Calculated properties

Task: estimate the HSE06 on r2SCAN geometries result for a Ga atom (neighbours O at 1.83, 1.90, 1.93 and 2.01 Å; nearest metal Ga at 2.88 Å; 1.76 Å from the defect) at an O vacancy (charge +1; the missing O was bonded to 2 Ga and 1 Zn; nearest metals Ga at 1.7 Å, Ga at 1.8 Å, Zn at 2.1 Å, Zn at 3.1 Å and Ga at 3.3 Å) in Ga-Zn-O in the amorphous phase (Ga:Zn at. ratio 2:1) (remark: not checked against measurements; a learned potential made the glass; this method's Ga and In couplings were 30 to 70% too small in two measured radicals; the isotropic part lacks core polarization; this form is never the stable one in HSE06).
Answer: isotropic ⁶⁹Ga hyperfine coupling 490 MHz, principal ⁶⁹Ga hyperfine value (smallest in size) 462 MHz, principal ⁶⁹Ga hyperfine value (middle in size) 464 MHz and principal ⁶⁹Ga hyperfine value (largest in size) 545 MHz